First-principles data

transition-state theory on r2SCAN+rVV10 predicts that the reaction Ru(CO)3(tmm·H)* + H2 → Ru(CO)2(tmm·H)(H2)* + CO on methylated amorphous SiO2 (a model of SiOCH), with 2.8 Si-CH3 and 1.4 OH per nm², carrying the product of O-H* + Ru(tmm)(CO)3 → O-Ru(CO)3(tmm·H)* (1.45 nm² cell, gas at 10 Pa) (remark: not checked against measurements; a lower path may exist; one patch of a glass that a learned potential made; the precursor's own reaction is doubtful; the slab may have a lower form; with estimated vibrations) has a log10 of the pre-exponential factor for the reaction from the adsorbed state in s⁻¹ at 250 °C of 10.4 and a lg(k/s⁻¹) for the reaction starting from the adsorbed state, 250 °C of -5.3.